First-principles data

formula, space group, case, theory, ionization potential [eV], experiment
(110)-oriented orthorhombic GaMg2PN4 surface, Pmn21, -, r2SCAN meta-GGA, 4.47, -
(10-10)-oriented trigonal Ca2K2Ge2O7 surface, P-31m, -, r2SCAN meta-GGA, 4.42, -
(102)-oriented tetragonal ordered Mg0.25Hg0.25Cd0.5Se surface, I-42m, -, r²SCAN+rVV10, 6.00, -
(102)-oriented tetragonal In2ZnGeN4 surface, I-42m, -, r2SCAN meta-GGA, 5.25, -
(001)-oriented tetragonal TlCl2 surface, I41/a, -, r2SCAN meta-GGA, 7.71, -
(001)-oriented triclinic VBi3O7 surface, P-1, -, r²SCAN+rVV10, 6.13, -
(010)-oriented orthorhombic SnZnCu2Se2S2 surface, Pmn21, -, r2SCAN meta-GGA, 5.03, -
(11-20)-oriented rhombohedral Ga4HgSb4Te surface, R3m, -, r²SCAN+rVV10, 4.84, -
(010)-oriented wolframite-type NbScO4 surface, -, -, r2SCAN meta-GGA, 7.34, -
Cu2CdSiSe2S2, Pmn21, (010) surface, r2SCAN meta-GGA, 5.14, -
CaYAlO4, I4mm, (100) surface, r2SCAN meta-GGA, 4.99, -
(111)-oriented zeta-Nb2O5 surface, -, -, r2SCAN meta-GGA, 7.66, Nb2O5 (phase not stated): ionisation energy 7.79 eV
K4BeP2, R-3m, (0001) surface, r²SCAN+rVV10, 2.44, -
(010)-oriented orthorhombic MoO3 surface, Pbcn, -, DFT (PBEsol), 7.60, MoO3 (Pnma): ionisation energy 9.5 eV
(0001)-oriented trigonal In2Mg2SeS4 surface, P-3m1, -, r²SCAN+rVV10, 5.39, -
Zn2SiO4-III, Pnma, (210) surface, r²SCAN+rVV10, 7.34, -
(010)-oriented monoclinic IrMgCa2O6 surface, P21/c, -, r2SCAN meta-GGA, 5.58, -
CuIn3P2Te2, P-4m2, (001) surface, r²SCAN+rVV10, 5.66, -
(100)-oriented monoclinic CdCu2SiTe2Se2 surface, C2, -, r2SCAN meta-GGA, 4.86, -
(110)-oriented chalcopyrite SnBeAs2 surface, -, -, r²SCAN+rVV10, 5.15, -
Ba3ThSe7, Imm2, (100) surface, r²SCAN+rVV10, 4.62, -
(0001)-oriented rhombohedral NiGeO3 surface, R-3, -, r²SCAN+U, 5.76, -
KNaLaNbO5, P4/nmm, (001) surface, r2SCAN meta-GGA, 4.56, -
paralaurionite (PbOHCl), -, (001) face, r²SCAN+rVV10, 6.13, -
(01-1)-oriented triclinic SrZnMnP2O8 surface, P-1, -, r²SCAN+U, 6.38, -
(011)-oriented monazite-type CaSeO4 surface, P21/c, -, r2SCAN meta-GGA, 7.81, -
Sr3As4, Fdd2, (010) surface, r2SCAN meta-GGA, 3.50, -
(114)-oriented tetragonal ordered GaAs0.5P0.5 surface, P-4m2, -, r2SCAN meta-GGA, 5.34, -
Ba2Ca(BO3)2, C2/m, (001) surface, r2SCAN meta-GGA, 4.16, -
(100)-oriented orthorhombic TaZn2N3 surface, Cmc21, -, r²SCAN+rVV10, 5.80, -
CoNbO4, C2/m, "(110) surface, no spin", r²SCAN+U, 6.91, -
(110)-oriented orthorhombic ZnSiN2 surface, Pna21, -, r2SCAN meta-GGA, 5.04, -